| Crystal | Space group | Functional | Remark | Alloy formation enthalpy from the P213 parent compounds CoPS and CoPSe [meV per atom] |
|---|---|---|---|---|
| Co2P2SeS | P21 | DFT (LDA) | doubtful: it includes the strain energy of another functional's geometry | 17.04 |